{"formula": "the reaction CH3F* → CH3* + F* on Rh(100)", "xc": "rev-vdW-DF2", "remark": "a lower path, on which other bonds change too, may exist", "carbon-fluorine distance in the activated complex (bond being broken) [Å]": 1.93, "rigid-slab imaginary frequency at the first-order saddle point, given as a positive number [cm⁻¹]": 501, "net Bader charge of the adsorbate at the transition state [e]": -0.28, "ZPVE correction to the forward barrier height [eV]": -0.12}